{"compound": "As1 Se2 Te1", "space_group": "P1, #1", "method": "r2SCAN and r2SCAN+rVV10", "remark": "signs depend on the cell's orientation", "electronic contribution to the Pockels coefficient r11 [pm/V]": -4.38, "electronic contribution to the Pockels coefficient r12 [pm/V]": 0.01, "electronic contribution to the Pockels coefficient r62 [pm/V]": -3.00, "electronic contribution to the Pockels coefficient r53 [pm/V]": -0.02, "electronic contribution to the Pockels coefficient r21 [pm/V]": -2.28, "electronic contribution to the Pockels coefficient r52 [pm/V]": -0.59}
{"compound": "SrCaMgP2", "space_group": "Cmc21", "system": "at 300 K", "method": "r2SCAN+rVV10", "lattice contribution to the thermal conductivity parallel to a [W/mK]": 4.5, "lattice thermal conductivity along the b axis [W/mK]": 2.6, "c-axis lattice thermal conductivity [W/mK]": 3.3}
{"compound": "lapieite (CuNiSbS3)", "method": "r2SCAN + spin-orbit coupling", "remark": "The undoped crystal's own electrons and holes change the coefficient by 10 μV/K or more up to 10¹⁹ per cm³ at 600 K and up to 10²⁰ at 900 K, and the second set's often at heavier doping and lower temperature too. Those values hang on the gap, and on giving electrons and holes the same relaxation time. r2SCAN usually makes a gap too narrow. HSE06 gives these bands a gap of 1.39 eV", "conductivity-to-relaxation-time ratio (undoped, a direction, 300 K) [×10¹⁸ per Ω m s]": 0.00033, "conductivity-to-relaxation-time ratio (undoped, a direction, 600 K) [×10¹⁸ per Ω m s]": 0.098, "conductivity-to-relaxation-time ratio (undoped, a direction, 900 K) [×10¹⁸ per Ω m s]": 0.77, "ratio of b-axis electrical conductivity to relaxation time at 300 K without doping [×10¹⁸ per Ω m s]": 0.00018, "ratio of b-axis electrical conductivity to relaxation time at 600 K without doping [×10¹⁸ per Ω m s]": 0.065, "ratio of b-axis electrical conductivity to relaxation time at 900 K without doping [×10¹⁸ per Ω m s]": 0.56}
{"compound": "I6 O18 Rb2 Zr1", "space_group": "R-3, #148", "method": "r2SCAN", "average vibrational frequency of the rubidium atoms [cm^-1]": 78, "average vibrational frequency of the zirconium atoms [cm^-1]": 221, "average vibrational frequency of the iodine atoms [cm^-1]": 192, "average vibrational frequency of the oxygen atoms [cm^-1]": 402}
{"compound": "K3Au3As2", "space_group": "R-3m", "system": "at 300 K", "method": "r2SCAN+rVV10", "lattice contribution to the thermal conductivity parallel to a [W/mK]": 0.64, "lattice thermal conductivity along the b axis [W/mK]": 0.64, "c-axis lattice thermal conductivity [W/mK]": 0.62}
{"compound": "B2 Ca1 S4", "space_group": "Cccm, #66", "method": "r2SCAN", "largest ω_LO among the polar modes [cm^-1]": 733}
{"compound": "Ba1 Cd2 P2", "space_group": "P-3m1, #164", "method": "r2SCAN and r2SCAN+rVV10", "largest ω_LO among the polar modes [cm^-1]": 284}
{"compound": "monoclinic Y2MoO6", "method": "r2SCAN", "Fröhlich coupling constant α for holes": 5.75, "effective LO phonon energy ħω_LO [meV]": 64}